Computed values

TiSi2 (Fddd), Pd on Ti's site, rich limits set by the pure elements or spontaneous vacancies, ignoring other compounds / optB86b-vdW on r2SCAN geometries (remark: not checked against measurements) / solution energy of Pd under Ti-rich conditions, relative to bulk Pd 1.54 eV / solution energy of Pd under Si-rich conditions, relative to bulk Pd -0.11 eV
Ni3Si (trinickel silicide) (Pm-3m), carbon interstitial defect (C_i), ground-state site, C–Ni coordination number 6, carbon uptake from CH4 with H2 evolution / r2SCAN+rVV10 on rescaled r2SCAN geometries (remark: not checked against measurements) / energy of solution ΔE_sol (ZPE not included) 2.81 eV / ΔE_sol (with r2SCAN ZPE correction) 2.28 eV
Ru (elemental ruthenium) (P63/mmc), hafnium on a lattice site (Hf_Ru) / PBEsol on r2SCAN geometries (remark: not checked against measurements) / E_sol(Hf) vs. bulk Hf -0.54 eV
added Rh atom in a-Al2O3, charge state q = +1, electron chemical potential at midgap, average over the cells' most stable sites / r²SCAN (remark: not checked against measurements; a learned potential made the glass) / insertion energy relative to bulk Rh 2.93 eV / solution energy (atomic Rh reference) -2.48 eV
W (Im-3m), Ru on W's site / PBEsol on r2SCAN geometries (remark: not checked against measurements) / E_sol(Ru) vs. bulk Ru 0.86 eV
an extra Ir atom in amorphous Ru46W28N26, relaxed from the largest voids, mean over sites / r²SCAN (remark: not checked against measurements; a learned potential made the glass) / insertion energy relative to bulk Ir 0.99 eV
sp²-bonded a-BN, one Xe atom, lowest-energy interstitial site of one cell, centre 3.22 Å from the nearest pristine host atom, shortest contact with the host Xe···B 3.23 Å / rev-vdW-DF2 on r2SCAN+rVV10 geometries (remark: not checked against measurements; the glass is a bond-switching model) / incorporation energy E_inc (free-gas reference, negative means bound) -0.41 eV
TiN (titanium(III) nitride) (Fm-3m), substitutional copper on the nitrogen site (Cu_N) / optB86b-vdW on r2SCAN geometries (remark: not checked against measurements) / defect formation energy of dissolved Cu, chemical potentials set by bulk Cu and N2 6.19 eV
TiAl (titanium monoaluminide) (P4/mmm), nitrogen interstitial defect (N_i), most stable position, N coordination: 2 Al + 4 Ti, N precursor: NH3, by-product: H2 / PBEsol on rescaled r2SCAN geometries (remark: not checked against measurements; run without spin, though r2SCAN would give the crystal moments) / energy of solution ΔE_sol (ZPE not included) -1.29 eV / ΔE_sol (with r2SCAN ZPE correction) -1.70 eV
Au (gold) (Fm-3m), hydrogen interstitial defect (H_i), lowest-energy site, H coordinated by 4 Au, relative to gas-phase H2 / r²SCAN / energy of solution ΔE_sol (ZPE not included) 0.93 eV / zero-point-corrected energy of solution ΔE_sol 0.92 eV
OsAl (Pm-3m), N trapped at a vacancy of Os, N next to 2 Al and 3 Os, including the vacancy's formation, N taken from N2 gas, removed Os referred to the pure element / PBEsol on rescaled r2SCAN geometries (remark: not checked against measurements) / energy of solution ΔE_sol (ZPE not included) 1.74 eV / ΔE_sol (with r2SCAN ZPE correction) 1.78 eV
phosphosilicate glass with one P to eight Si (modelled as Si32P4O74), one HCl molecule, at one cell's lowest site, centred 3.06 Å from the nearest atom of the undisturbed glass, closest contact H to O 1.86 Å / PBE0-D3(BJ) on r2SCAN+rVV10 geometries (remark: not checked against measurements; the glass is a bond-switching model; for the intact gas, which may also react with the glass) / incorporation energy E_inc (free-gas reference, negative means bound) -0.41 eV
an extra Li atom in amorphous Si2N2O, charge 0, mean over cells' lowest sites / PBEsol on r2SCAN geometries (remark: not checked against measurements; a learned potential made the glass; an electronic state is unsure; the guest binds to a flaw of the glass in some cells; charge or spin leaves the guest in some cells) / insertion energy relative to bulk Li -0.96 eV / solution energy (atomic Li reference) -2.64 eV
an extra Be atom in amorphous Al2O3, charge +2, Fermi level at mid-gap, mean over cells' lowest sites / r2SCAN+rVV10 on r2SCAN geometries (remark: not checked against measurements; a learned potential made the glass; the glass settled further in some cells) / insertion energy relative to bulk Be -2.05 eV / solution energy (atomic Be reference) -5.94 eV
added Ag atom in a-TaN, relaxation started from the biggest holes in the network, averaged over sites / RPBE on r2SCAN geometries (remark: not checked against measurements; a learned potential made the glass; the glass settled further at some sites) / insertion energy relative to bulk Ag 1.74 eV
added Rb atom in a-Al2O3, charge state q = +1, electron chemical potential at midgap, average over the cells' most stable sites / r²SCAN (remark: not checked against measurements; a learned potential made the glass) / insertion energy relative to bulk Rb -0.66 eV / solution energy (atomic Rb reference) -1.41 eV
Zr (zirconium) (P63/mmc), aluminum on a lattice site (Al_Zr) / optB86b-vdW on r2SCAN geometries (remark: not checked against measurements) / E_sol(Al) vs. bulk Al -0.85 eV
Rh (elemental rhodium) (Fm-3m), aluminum on a lattice site (Al_Rh) / r²SCAN (remark: not checked against measurements) / E_sol(Al) vs. bulk Al -2.00 eV
OSG (SiCOH) with a Si-CH2-Si to Si-O-Si ratio of 1:3 (Si32C16O48H32 cell), one NO molecule, lowest-energy interstitial site of one cell, centre 2.93 Å from the nearest pristine host atom, shortest contact with the host N···O 2.76 Å / r2SCAN+rVV10 (remark: not checked against measurements; the glass is a bond-switching model; the search can miss sites where the gas takes an electron or reacts) / incorporation energy E_inc (free-gas reference, negative means bound) -0.36 eV / ΔZPE of dissolution 0.03 eV
added La atom in a-AlN, charge state q = +1, electron chemical potential at midgap, average over the cells' most stable sites / HSE06 on r2SCAN geometries (remark: not checked against measurements; a learned potential made the glass; the glass settled further in some cells) / solution energy (atomic La reference) -4.42 eV
low-k organosilicate glass (SiCOH) with a 1:1 CH3:Si ratio (Si22C22O33H66 supercell), one CO molecule, lowest-energy interstitial site of one cell, centre 2.31 Å from the nearest pristine host atom, shortest contact with the host O···H 2.62 Å / r2SCAN on r2SCAN+rVV10 geometries (remark: not checked against measurements; the glass is a bond-switching model) / incorporation energy E_inc (free-gas reference, negative means bound) -0.03 eV
added Cu atom in a-SiO2, charge state q = -1, electron chemical potential at midgap, average over the cells' most stable sites / r²SCAN (remark: not checked against measurements; a learned potential made the glass) / insertion energy relative to bulk Cu 4.26 eV / solution energy (atomic Cu reference) 0.36 eV
added Cu atom in a-La2Si2O7, charge state q = -1, electron chemical potential at midgap, average over the cells' most stable sites / PBEsol on r2SCAN geometries (remark: not checked against measurements; a learned potential made the glass) / insertion energy relative to bulk Cu 2.99 eV / solution energy (atomic Cu reference) -1.09 eV
Li interstitial in amorphous SiBCN with an H content of 8%, charge state q = +1, electron chemical potential at midgap, average over the cells' most stable sites / r²SCAN (remark: not checked against measurements; the glass is a bond-switching model; the guest binds to a flaw of the glass in some cells; the glass settled further in some cells) / insertion energy relative to bulk Li -1.42 eV / solution energy (atomic Li reference) -2.99 eV